{"formula": "SiH3OCH(CH2N(CH3)2)(CH3)* → SiH2OCH(CH2N(CH3)2)(CH3)* + H* on the Ni(111) surface", "xc": "RPBE//rev-vdW-DF2", "remark": "not checked against measurements", "ΔE_r (each adsorbed species calculated separately) [eV]": -1.19}
{"formula": "amorphous In2O3 (a-In2O3)", "case": "O atom (bonded to 4 In; 2.93 Å from the defect) at interstitial H (charge -1; as a hydroxyl; nearest metals In at 2.3 Å, In at 2.6 Å, In at 2.7 Å, In at 2.9 Å and In at 3.0 Å)", "xc": "r²SCAN", "remark": "not checked against measurements; a learned potential made the glass; metals trap two of the electrons, and in HSE06 such forms are almost never as stable as charge +1; includes a lasting rearrangement of the glass; without the cell's charged background, about 0.2 eV higher per unit of positive charge; with the core hole its sign may differ", "initial-state O 1s core-level binding energy shift relative to the O average in the defect-free film [eV]": 0.43, "O 1s binding energy shift without final-state effects, relative to the same atom in the absence of the defect [eV]": -0.02}